Computed values

Compound, Space group, System, Method, Remark, Mean lateral strain ε_lat [%]
BaCdAsF, P4/nmm, +3% uniaxial strain along [001], PBEsol, -, -0.739
MoPtS4, "P-3m1, trigonal", +1% [0001] uniaxial strain, PBE+D3(BJ), -, -0.083
MnCo4Ni3, "P-4m2, tetragonal", +1% [001] uniaxial strain, PBEsol, -, -0.360
WSTe, P-6m2, +3% uniaxial strain along [1-100], PBE+D3(BJ), -, -0.575
W2MoTaN4, P3m1, -1.2% uniaxial strain along [1-100], PBEsol, -, 0.313
MgCd2Te3, "P3m1, trigonal", +1.2% [11-20] uniaxial strain, PBEsol, -, -0.416
Nb7Co6, R-3m, -0.5% uniaxial strain along [0001], PBEsol, -, 0.155
LaNiSnH2, "P63/mmc, hexagonal", +1.5% [0001] uniaxial strain, PBE, -, -0.313
LaBiAl2O6, "I-42m, tetragonal", -1% [001] uniaxial strain, r²SCAN, -, 0.319
ordered In0.5Al0.5As0.5Sb0.5, "P3m1, trigonal", -2% [11-20] uniaxial strain, LDA, -, 0.536
CoNiGe4, "R-3m, rhombohedral", +1% [0001] uniaxial strain, PBEsol, -, -0.337
hexagonal Ni2P, -, -1.2% [0001] uniaxial strain, PBE, -, 0.451
LaYAl2O6, "R32, rhombohedral", +2.4% [0001] uniaxial strain, PBEsol, -, -0.434
Co2Pd, P-3m1, -1.5% uniaxial strain along [0001], PBE, -, 0.386
TaWMo2N4, "P3m1, trigonal", -1% [0001] uniaxial strain, PBEsol, -, 0.263
Ba2FeTaO6, "P4/mmm, tetragonal", -4.5% [110] uniaxial strain, r²SCAN, not the ground state, 1.500